- CdAlBiS (space group R3m): PET-OMAD-S (machine-learned potential) heat of formation -0.3 eV/atom
- Li3Al (space group Fm-3m): HSE06 lowest ω_opt(Γ) (< 0 if imaginary) 247.4 cm-1
- LiAgS (space group Cmme): DD-PBE0+SOC calculated VBM–CBM gap 2.9 eV
- MoPt2-type VPt2 (space group Immm), +2% biaxial strain in the (001) plane, other dimensions held: r²SCAN lowest ω_opt(Γ) (< 0 if imaginary) 97.76 cm-1
- HfV2S4Se2 (space group P-3m1): r2SCAN+rVV10 elastic modulus C13 11.86 GPa, elastic modulus C33 36.84 GPa, elastic modulus C44 9.76 GPa, largest atomic spin magnetic moment 1.266 μ_B, Hill-averaged Poisson ratio 0.340
- Ca2CN2BrI (space group Cm): LAK calculated minimum direct band gap 4.393 eV
- NbTe2 (space group R3m): r2SCAN+D3(BJ) density of electronic states g(E) within roughly 0.2 eV on either side of the Fermi level 0.925 states/eV per atom, mean Fermi velocity ⟨vF⟩ 2.618 10⁵ m/s
- Na2YBiTe3Se (space group Pm): PET-MAD-S 1.6 (machine-learned potential) average volume per atom 31 Å³ per atom
- Ge9C (space group R3m), +1.6% uniaxial strain along [0001], other dimensions held: r²SCAN density of electronic states g(E) within roughly 0.2 eV on either side of the Fermi level 0.065 states/eV per atom, elastic strain energy 2.976 meV atom⁻¹, uniaxial stress σ (positive in tension) 2.841 GPa
- MoFe3Si2 (space group P4/mmm), +0.8% uniaxial strain along [001]: r²SCAN (remark: without LO-TO splitting) maximum zone-center phonon frequency (no LO-TO splitting) 463 cm-1
- Y2Sc2GaN5 (space group Immm): LDA (remark: doubtful: it includes the strain energy of another functional's geometry) heat of formation -1.7 eV/atom
- TiNiCuAl (space group F-43m), -0.5% biaxial strain in the (001) plane: HSE12s calculated VBM–CBM gap 0.0 eV